With HSE, we obtain for substitutional Nb in germanium a r$_{min}$(Nb–Ge), charge state q = -2 of 2.72 Å and a magnitude of the Nb displacement from its lattice site for defect charge -2 of 1.21 Å.